F at an interstitial site in 4H-carborundum (4H, q = +1) was studied in DFT (PBEsol), where its nearest-neighbor F–C distance equals 1.49 Å, its nearest-neighbor F–Si distance equals 1.71 Å, its d(F–C) for the 2nd closest C atom equals 2.28 Å and its distance from F to each of its 2nd to 3rd closest Si neighbors equals 2.41 Å.